Simulation summary

At the r²SCAN+U shifted to the HSE06 gap level, Mo₂ZnO₄ (P1, #1) shows a calculated onset above band gap of 0.63 eV, an onset of direct absorption at 10 per μm of 3.69 eV, a direct absorption at 589 nm of 0.00 per μm and an efficiency of an ideal solar cell 0.5 μm thick by direct absorption of 3.7 %.